A Pb-for-Ga substitution (site 3 of 8) in triclinic ordered GaTe₀.₅Se₀.₃₇₅S₀.₁₂₅ (P1) (sublattice concentration 1/16) was studied in rVV10, where its lattice parameter a equals 4.036 Å, its cell parameter along the b axis equals 6.976 Å, its lattice parameter c equals 16.97 Å, its mean dopant–neighbour distance over the 4 closest atoms equals 2.846 Å and its lattice volume change on a per-atom basis equals 2.268 %.
Within HISS, tetragonal Ga₄GeSb₂Te (100) (I4̄2m) (12.1-Å-thick slab) is found to have an IP of 4.69 eV.
BaPb2 (Pnma) was studied in HISS, where its cell volume per atom equals 38.7 Å³/atom.
Within PBEsol, tetragonal ScPd₂Ag (P4/mmm) is found to have a near-Fermi-level density of states (DOS, window half-width ≈ 0.4 eV) of 0.473 states/eV per atom.